Calculated properties

r²SCAN run on Zr3Co2Cu3 [P-62m], (10-10) surface, 11.3 Å film finished: work function = 3.7 eV
r²SCAN+rVV10 run on Pt3SSe2Te3 [Cm], nanosheet, 2 layers (remark: doubtful) finished: work function = 5.6 eV